BHF2 (No. 92); r²SCAN+D4; energy of formation: -2.0 eV/atom
TiSi2O6 (No. 2); r²SCAN+rVV10; net moment: 0.0 μB/atom